Relaxed structures from a DFT study of the aqueous cleavage of the Si-Ge bond of Si(GeH3)(OH)2-GeH3 (a cluster model of SiGe) by HF2⁻; 4 further explicit waters

They can include metastable forms and fragments. Learned potentials proposed many of the starting structures.

The reactants' complex (2 F, 2 Ge, 17 H, 6 O and 1 Si atoms, charge -1, singlet), relaxed in B3LYP-D4 in a continuum of water:
28
pbc="F F F"
O -1.041 -0.616 -1.444
Si 0.306 0.329 -1.467
O 0.444 1.23 -0.079
Ge 2.298 -0.994 -1.754
Ge 0.008 1.89 -3.253
F -1.509 -1.968 0.654
F -0.589 0.187 3.869
O 1.447 0.028 2.051
O 0.896 -2.583 1.422
O -2.265 -0.136 2.238
O -1.975 2.163 0.851
H -1.223 -1.185 -0.629
H -2.256 0.7 1.697
H 3.48 -0.454 -0.918
H 2.088 -2.475 -1.357
H 2.747 -0.992 -3.233
H 1.264 2.771 -3.432
H -0.249 1.168 -4.593
H -1.192 2.827 -2.985
H -1.373 0.025 3.123
H 0.793 0.161 2.772
H 1.347 -0.932 1.826
H 1.379 -2.857 0.627
H -0.033 -2.4 1.108
H -1.096 1.922 0.47
H -1.978 -0.877 1.611
H 0.84 0.792 0.738
H -2.559 2.275 0.086

The products' complex (2 F, 2 Ge, 17 H, 6 O and 1 Si atoms, charge -1, singlet), relaxed in B3LYP-D4 in a continuum of water:
28
pbc="F F F"
O -0.789 -1.509 -0.231
Si -1.52 -0.112 -0.643
O -0.805 1.209 -0.028
Ge -1.847 -0.076 -2.999
Ge -1.524 1.443 3.408
F -3.004 -0.085 0.033
F 2.648 -0.781 1.099
O 2.224 0.514 -2.587
O 1.8 1.436 0.034
O 1.941 -1.841 -1.207
O 0.486 -1.752 2.041
H -0.362 -1.607 0.681
H -1.872 -0.011 3.048
H -2.607 1.199 -3.416
H -0.5 -0.096 -3.747
H -2.665 -1.299 -3.461
H -2.402 2.403 2.59
H -0.039 1.705 3.105
H -1.785 1.668 4.91
H 2.148 0.62 0.494
H 1.403 0.649 -3.085
H 2.122 -0.385 -2.181
H 2.007 1.271 -0.914
H 0.202 1.29 0.009
H 0.975 -1.873 -1.066
H 2.28 -1.488 -0.34
H 0.124 -1.144 2.704
H 1.362 -1.348 1.749

An intermediate (2 F, 2 Ge, 17 H, 6 O and 1 Si atoms, charge -1, singlet), relaxed in B3LYP-D4 in a continuum of water:
28
pbc="F F F"
O -0.119 -1.236 -1.254
Si -1.1 -0.077 -0.47
O -0.373 1.018 0.585
Ge -3.508 -0.144 -0.695
Ge -0.734 1.472 -2.387
F -1.322 -1.253 0.868
F 3.068 -1.994 0.901
O 2.539 -0.628 -0.983
O 2.155 1.846 0.02
O 0.762 -2.081 2.432
O 0.129 0.465 3.25
H -0.129 -2.107 -0.824
H -0.298 0.775 1.541
H -4.001 -1.516 -1.229
H -4.258 0.076 0.646
H -4.072 0.915 -1.679
H -1.399 0.995 -3.72
H 0.737 1.777 -2.825
H -1.345 2.899 -2.194
H 2.849 -1.388 0.07
H 2.499 0.315 -0.661
H 1.597 -0.85 -1.197
H 2.121 2.513 -0.683
H 1.206 1.641 0.222
H 1.579 -2.07 1.891
H 0.033 -1.923 1.796
H 0.485 -0.443 3.089
H 0.899 1.002 3.488

An intermediate (2 F, 2 Ge, 17 H, 6 O and 1 Si atoms, charge -1, singlet), relaxed in B3LYP-D4 in a continuum of water:
28
pbc="F F F"
O -1.138 -0.315 -1.214
Si -1.617 0.915 -0.255
O -0.85 0.954 1.188
Ge -1.332 2.986 -1.383
Ge -1.238 -1.632 3.135
F -3.2 0.679 0.056
F 2.388 -2.181 -0.173
O 2.693 0.046 -0.91
O 1.828 1.654 1.059
O 0.938 0.311 -2.937
O -0.276 -2.592 -0.278
H -0.831 -1.2 -0.827
H -0.962 0.174 1.844
H 0.168 3.306 -1.501
H -1.94 2.92 -2.796
H -2.022 4.117 -0.597
H -2.623 -2.024 3.825
H -0.322 -2.108 4.351
H -1.107 -3.015 2.328
H 2.532 -1.161 -0.505
H 2.378 0.662 -0.19
H 2.081 0.181 -1.686
H 0.88 1.418 1.19
H 2.262 1.431 1.897
H 0.132 0.042 -2.439
H 1.06 -0.37 -3.616
H 0.702 -2.491 -0.209
H -0.582 -2.706 0.644
